Computed values

sulfur interstitial at the Σ75 asymmetric grain boundary (3 -4 0)/(2 -11 10) in face-centered cubic copper, misorientation angle 52.2°, site ranked 45 of 62 by stability with a machine-learned interatomic potential (1 = most stable), 1.04 solute atoms/nm² by r2SCAN meta-GGA (remark: the solute changed the boundary's structure) → minimum S–Cu separation 2.30 Å, Bader charge of the S solute -0.78 e, S solute Voronoi volume 11.5 Å3